DFT results

Ti₂TaCo intermetallic [Ama2] (with the lattice vectors of Ti₂TaIr) was studied in DFT-PBEsol, where its N(E) within ~0.2 eV of EF equals 1.247 states/eV per atom.